DFT results

At the B3LYP-D4/C-PCM level, the third transition state in the aqueous cleavage of the Si-N bond of Si(NH2)(OH)2-N(SiH3)2 (a cluster model of silicon nitride) by water (3 further explicit waters, in pure water, associative path; at this point: Si-N breaks and H transfer) shows a Si–N distance to the leaving group of 2.115 Å and a magnitude of the imaginary frequency ν‡ of 672 cm⁻¹.
According to rev-vdW-DF2 on r2SCAN+rVV10 geometries, one CO molecule in hydrogenated a-SiC containing 42 atom % H (Si$_{40}$C$_{44}$H$_{60}$ supercell) (remark: not checked against measurements; the glass is a bond-switching model; for the intact gas, which may also react with the glass; in some cells a lower path may be missing) has a median percolation barrier for permeation through 5 glass cells, each measured from the free gas of 1.78 eV and an activation energy for diffusion, from the most stable site to the top of the easiest path through the glass (median of 5 cells) of 1.61 eV.
At the r2SCAN-D4/SMD//B3LYP-D4 with no outer waters level, the reaction [Ce(H$_{2}$O)$_{8}$]³⁺ + C$_{2}$H$_{3}$O$_{2}$⁻ ⇌ [Ce(C$_{2}$H$_{3}$O$_{2}$)(H$_{2}$O)$_{7}$]²⁺ + H$_{2}$O in aqueous solution (ligand, in any protonation state: acetate) (remark: the same calculation in ωB97M-V/SMD missed its lab check; the method's mean absolute error on like measurements is 8.8 log units; Ce's f orbital was held fixed, which can move it by several kJ/mol) shows a binding constant expressed as log10 K at 25 °C of 8.2.
According to rev-vdW-DF2, the reaction CH3NH* → CH3* + NH* on Si/Ti-terminated C54-TiSi2(131) (axes a < b < c) (remark: this method missed its lab check) has an E$_{a}$ from the adsorbed reactant of 1.22 eV.
At the ωB97M-V//ωB97X-D3(BJ) level, the gas-phase dissociation CuCp2⁺ (rearranged) → CuCp + Cp⁺ (remark: not checked against measurements) shows an E$_{diss}$ at 0 K of 4.07 eV.
At the transition-state theory on ωB97M-V//r2SCAN+rVV10 level, tricarbonyl(trimethylenemethane)ruthenium adsorbed on a full inhibitor layer of trimethoxy(propyl)silane (bound by Si(nPr)(OMe)3 + H* → SiC5H13O2* + CH4O; 2.5 per nm²) on amorphous HfO$_{2}$ surface bearing 6.7 OH groups per nm² (1.19 nm² cell, gas at 10 Pa) (remark: not checked against measurements; one patch of a glass that a learned potential made; with estimated vibrations) shows a log10 of the fractional coverage of physisorbed or chemisorbed intact molecules in equilibrium with the gas at 250 °C, not counting reactions of -8.8.
At the r2SCAN level, undoped tetragonal ZrO$_{2}$ (P42/nmc) with charge-uncompensated vacancies on 1.56% of O sites (stress-free, Zr32O63 cell) (remark: the same calculation in r2SCAN+rVV10 missed its lab check) shows a mean static relative permittivity at constant strain of 55.8, a smallest principal value of ε$_{r}$^S (static) of 18.2, a median principal value of the static relative permittivity tensor, constant strain of 73.3 and a maximum principal static dielectric constant, strain-clamped of 75.8.
At the r2SCAN-D4//ωB97X-D3(BJ) level, the gas-phase dissociative electron attachment e⁻ + Te(iPr)2 → Te(iPr) + iPr⁻ (remark: not checked against measurements; a structure keeps a stray imaginary mode) shows a thermochemical threshold at 0 K of 2.24 eV.
At the HSE06 ΔSCF on r2SCAN geometries level, an In atom (neighbours O at 2.06, 2.16 and 2.20 Å; H at 1.70 Å; nearest metal Zn at 3.02 Å; 1.7 Å from the defect) at an O vacancy holding two H (charge 0; as two H on metals; the missing O was bonded to 3 In and 1 Ga; nearest metals Ga at 1.8 Å, In at 2.3 Å, In at 2.7 Å, In at 2.7 Å and In at 3.4 Å) in amorphous In-Ga-Zn oxide (In:Ga:Zn = 3:1:1) (remark: not checked against measurements; a learned potential made the glass) shows a ΔE$_{B}$(In 3d) with respect to the pristine-film In average of -0.10 eV.
At the HSE06 level, a vacancy of Ge next to a vacancy of Ge in diamond-cubic Ge in Fd-3m (at the measured lattice, charge -1, spin 1/2, about Cs symmetry, nucleus: Ge with 4 Ge at 2.45 to 2.50 Å, 2.5 Å from the atom with the most spin, mean of 2 alike, the higher in isotropic coupling's size of 2 such) (remark: this charge is never the stable one; may be spin-contaminated) shows a net spin within the atom's Voronoi cell of 0.058 electrons, a N$_{s}$↑ − N$_{s}$↓ in the atom's PAW sphere of 0.005 electrons, a p-orbital spin population in the atom's PAW sphere of 0.025 electrons and a N$_{d}$↑ − N$_{d}$↓ in the atom's PAW sphere of 0.001 electrons.
At the HSE06 level, a-InGaZnO (In:Ga:Zn = 4:2:3) with one O atom replaced by N (at an O site originally bonded to Ga at 1.83 Å, Zn at 2.03 Å, In at 2.18 Å) (remark: a learned potential made the glass; not checked against measurements, and a related check on crystals missed; a single hole may be bound too weakly; one site in one model) shows a defect correlation energy U_eff of 0.30 eV.
At the PBE0-D3(BJ)//ωB97X-D3(BJ) level, the SnH$_{2}$Br + H⁺ + 2e⁻ channel in the electron ionization of gas-phase SnH$_{3}$Br (remark: not checked against measurements) shows a thermochemical threshold at 0 K of 16.63 eV.
At the r2SCAN ΔSCF on r2SCAN+rVV10 geometries level, an O atom (in C5MoO5; bonded to C, and to 2 Mo of the surface) of the adsorbed product of the step Mo(CO)6 → Mo(CO)5* + CO* on adsorbate-free Mo (110) facet (coverage 0.89 per nm²) (remark: not checked against measurements; the product may have lower forms) shows an O 1s XPS chemical shift (work function of the adsorbate-free surface added) from O bound to C in gas-phase molybdenum hexacarbonyl of -3.90 eV, an initial-state part of the O 1s shift (relative to O bonded to C in gaseous hexacarbonylmolybdenum, after adding the adsorbate-free surface's work function) of -0.87 eV and a final-state (screening) part of the O 1s shift (relative to O bonded to C in gaseous hexacarbonylmolybdenum, after adding the adsorbate-free surface's work function) of -3.03 eV.
At the r2SCAN level, magnesium incorporated on the tungsten sublattice (Mg$_{\mathrm{W}}$) in hexagonal tungsten carbide (WC) in P-6m2 (rich limits set by the pure elements or spontaneous vacancies, ignoring other compounds) (remark: not checked against measurements; may not be converged with the cell's size) shows a solution energy of Mg under W-rich conditions, relative to bulk Mg of 4.07 eV and a solution energy of Mg under C-rich conditions, relative to bulk Mg of 3.61 eV.
At the binary-encounter-Bethe (BEB) theory on Hartree-Fock orbitals with an ωB97M-V threshold level, gaseous MoCl4(NH2) (name: amidotetrachloromolybdenum) (remark: not checked against measurements; its ionization threshold is unsure; Hartree-Fock's electronic state may differ from DFT's) shows a total ionization cross section at an incident electron energy of 10 eV of 0.0912 Å², a total ionization cross section at an incident electron energy of 12 eV of 0.404 Å², a total ionization cross section at an incident electron energy of 15 eV of 2.16 Å², a total ionization cross section at an incident electron energy of 20 eV of 6.55 Å², a total ionization cross section at an incident electron energy of 30 eV of 12.5 Å² and a total ionization cross section at an incident electron energy of 50 eV of 17.4 Å².
At the LC-ωPBE-D3(BJ)/SMD//B3LYP-D4 with no outer waters level, the aqueous conversion of [ReO3(H3SiO4)(H2O)2] (distorted octahedral, singlet, ligand bound by 1 O, protonated at O ×3) to [ReO3(H3SiO4)] (tetrahedral, singlet, ligand bound by 1 O, protonated at O ×3) (balanced by liquid water; ligand, in any protonation state: silicate) (remark: not checked against measurements) shows a Gibbs energy change under standard-state conditions at 25 °C of -29.6 kJ mol⁻¹.